Calculations on Co3Ga (Pm-3m) (-2% biaxial strain in the (001) plane) with SevenNet-l3i5 (machine-learned potential) yield a volume of 11.5 Å³ per atom.
With SOGGA, we obtain for CoAg₂CuIn₂ (No. 156) a volume of 15.8 Å³ per atom.